First-principles data

Calculations on tetragonal Ag₇CuCd₄Si₄S₁₆ (space group I-4) with HSE06 with spin-orbit coupling yield a bandgap calculated using HSE06 with SOC of 2.10 eV, a HSE06 spin splitting at the valence band maximum of 0.000 meV, a linear spin-splitting coefficient at the valence band maximum (HSE06) of 0.03 eV Å, a Rashba-like share of the spin pattern at the top of the valence band (HSE06 hybrid functional) of 0.00 %, a HSE06 spin splitting at the conduction band minimum of 0.000 meV and a coefficient of the k-linear term in the conduction-band-edge spin splitting calculated with HSE06 of 0.03 eV Å.
Calculations on In3AsP2 (space group Cc) with HSE06 with spin-orbit coupling yield a bandgap calculated using HSE06 with SOC of 1.01 eV, a Δ_SO (HSE06+SOC) of 0.215 eV, a HSE06 spin splitting at the valence band maximum of 0.000 meV, a linear spin-splitting coefficient at the valence band maximum (HSE06) of 0.02 eV Å, a Rashba-like share of the spin pattern at the top of the valence band (HSE06 hybrid functional) of 0.00 % and a HSE06 spin splitting at the conduction band minimum of 0.000 meV.